Calculated properties

When BiAs$_3$Se$_6$ (space group No. 11) is calculated with DFT-r2SCAN, the hole effective mass (harmonic mean over directions) is 0.623 m_0.
When ordered Al$_{0.25}$Ga$_{0.75}$P$_{0.25}$As$_{0.5}$Sb$_{0.25}$ (space group No. 1) is calculated with DFT-r2SCAN, the hole effective mass (harmonic mean over directions) is 0.170 m_0.
When Ag$_2$CuPO$_4$ (space group No. 1) (+1.6% axial strain along [001] at fixed cross-section) is calculated with DFT-r2SCAN, the hole effective mass (harmonic mean over directions) is 2.681 m_0, the energy relative to the unstrained structure is 0.600 meV per atom and the uniaxial stress σ (positive in tension) is 1.351 GPa.
We ran DFT-HSE06 on Cs$_2$InCl$_5$ (space group No. 123) (remark: doubtful) and found that its hole effective mass (harmonic mean over directions) is 1.877 m_0.
When SiH$_8$ (space group No. 119) (1 GPa) is calculated with DFT (LDA), the hole effective mass (harmonic mean over directions) is 1.142 m_0.
When ordered Mg$_{0.25}$Cd$_{0.75}$S$_{0.25}$Se$_{0.75}$ (space group No. 156) ((0001) plane strained biaxially by -4.5%, remaining dimensions unchanged) is calculated with DFT-PBEsol, the hole effective mass (harmonic mean over directions) is 0.293 m_0, the energy relative to the unstrained structure is 45.84 meV per atom and the mean in-plane normal stress in the tension-positive convention is -6.481 GPa.
We ran TASK on GeSe$_2$ (space group No. 122) (+0.8% equibiaxial strain in (001)) and found that its hole effective mass (harmonic mean over directions) is 0.658 m_0.
We ran r²SCAN+rVV10 on BTe (space group No. 42) (shear strain of +2.25% between the [010] and [100] directions) (remark: doubtful) and found that its hole effective mass (harmonic mean over directions) is 0.278 m_0.
When NaLi$_2$Rh$_3$S$_6$ (space group No. 148) is calculated with DFT-r2SCAN, the hole effective mass (harmonic mean over directions) is 1.329 m_0.
We ran r²SCAN+D3(BJ) on C$_{26}$H$_8$F$_4$N$_4$S$_2$ (space group No. 14) (1.5 GPa) and found that its hole effective mass (harmonic mean over directions) is 2.477 m_0.
When Ga$_2$BPAs$_2$ (space group No. 44) is calculated with vdW-DF-cx, the hole effective mass (harmonic mean over directions) is 0.172 m_0.
When C$_6$H$_6$N$_2$OTe$_2$ (space group No. 4) is calculated with r²SCAN+D3(BJ), the hole effective mass (harmonic mean over directions) is 1.732 m_0.
When C$_6$N$_6$O$_3$ (space group No. 4) (6 GPa) is calculated with HISS (remark: doubtful), the hole effective mass (harmonic mean over directions) is 2.621 m_0.
When ordered NaTa$_{0.5}$Nb$_{0.5}$O$_3$ (space group No. 44) is calculated with DFT-r2SCAN (remark: doubtful), the hole effective mass (harmonic mean over directions) is 1.621 m_0.
We ran DFT-r2SCAN on BAl4P4As (space group R3m) and found that its hole effective mass (harmonic mean over directions) is 0.349 m_0.
We ran r²SCAN+D3(BJ) on C$_7$H$_8$O$_2$Te (space group No. 2) (1 GPa) (remark: doubtful) and found that its hole effective mass (harmonic mean over directions) is 1.633 m_0.
We ran EV93 on SrPb$_2$Te$_3$ (space group No. 71) (remark: doubtful) and found that its hole effective mass (harmonic mean over directions) is 0.199 m_0.
When PbMgYTaO6 (space group F-43m) is calculated with rMS-RPBEl (remark: doubtful), the hole effective mass (harmonic mean over directions) is 1.346 m_0.
When C$_{19}$H$_{14}$F$_6$N$_2$ (space group No. 2) (0.5 GPa) is calculated with rVV10 (remark: doubtful), the hole effective mass (harmonic mean over directions) is 4.233 m_0.
We ran r²SCAN+D3(BJ) on C$_{10}$H$_{12}$P$_2$O$_8$S$_2$ (space group No. 2) and found that its hole effective mass (harmonic mean over directions) is 3.600 m_0.
When C$_{10}$H$_{12}$N$_4$O$_5$Se (space group No. 1) is calculated with PBEsol+D3 (remark: doubtful), the hole effective mass (harmonic mean over directions) is 4.061 m_0.
When Sn$_3$HfO$_8$ (space group No. 21) (at the lattice parameters of Sn$_3$GeO$_8$) is calculated with DFT-PBEsol, the hole effective mass (harmonic mean over directions) is 2.090 m_0.
We ran DFT-PBEsol on LiCa$_2$AgCl$_6$ (space group No. 146) (remark: doubtful) and found that its hole effective mass (harmonic mean over directions) is 3.477 m_0.
When BaLaAlO$_4$ (space group No. 107) is calculated with DFT-r2SCAN (remark: doubtful), the hole effective mass (harmonic mean over directions) is 1.271 m_0.